Q: What does r2SCAN give for tetragonal AuInS₂ (P4₂/m)?
A: The elastic stiffness constant C33 is 61.46 GPa, the elastic stiffness constant C44 is 3.79 GPa, the ν (Hill average) is 0.260, the aggregate compressional wave velocity VP is 1.862 km s⁻¹, the polycrystalline transverse sound velocity is 1.061 km s⁻¹ and the Debye temperature ΘD from the average sound velocity is 113.1 K.